Simulation summary

Compound & Symmetry & System & Functional & Ionization potential [eV] \\
\hline
Zn3MnSe4(110) surface & I-42m & ZnMnSe2 termination above Zn2Se2, from the bulk band edges & r²SCAN & 5.72 \\